GGA-PBE predicts that a sheet of VTe2 (on the lattice of MoTe2) has a largest on-site spin moment of 1.361 μB.
HSE06 gives cubic perovskite SrRuO₃ a largest on-site spin moment of 1.113 μB. In the lab, SrRuO3 (perovskite, Pnma) shows an ordered moment of 1.4 μB (for Ru, neutron diffraction).
HSE06 gives tetragonal barium manganese mercury sulfide (Ba₂MnHgS₄) (space group P4/mmm) (+1.5% shear strain between [100] and [001]) a largest on-site spin moment of 4.213 μB.
GGA-PBE gives rhombohedral Ca-Ni-Au compound Ca₆NiAu₇ (space group R3̄) a largest on-site spin moment of 0.000 μB.